With r2SCAN+SOC, we obtain for cubic Br6Fr2LaLi in Fm-3m a magnitude of the valence-band spin splitting of 0.00 meV, a spin-splitting coefficient αVB of 0.00 eV Å, a conduction-band spin splitting Δc of 0.00 meV and a coefficient α of the linear-in-k spin splitting in the conduction band of 0.00 eV Å.